{"formula": "diamond-cubic Ge", "sg": "Fd3̄m", "case": "iron on a lattice site (Fe_Ge), in its lowest form at each charge", "xc": "HSE06", "lowest principal value of the elastic dipole (positive if it expands the crystal) (charge -2, Fermi level at the valence band top) [eV]": 1.8, "middle principal value of the elastic dipole (positive if it expands the crystal) (charge -2, Fermi level at the valence band top) [eV]": 1.8, "highest principal value of the elastic dipole (positive if it expands the crystal) (charge -2, Fermi level at the valence band top) [eV]": 2.9}
{"formula": "Ga(CH3)3* on clean RuO₂(110)", "case": "coverage 0.85 per nm², intact", "xc": "r²SCAN+rVV10", "remark": "the slab's magnetism is unchecked; the slab's magnetism is probably much exaggerated; at best metastable, as a reacted form is lower in r2SCAN+rVV10", "shortest bond from adsorbate C to surface Ru [Å]": 2.36, "shortest bond from adsorbate Ga to surface O [Å]": 2.01, "largest change in Ga-C bond length on adsorption [Å]": 0.137, "largest change in C-H bond length on adsorption [Å]": 0.010}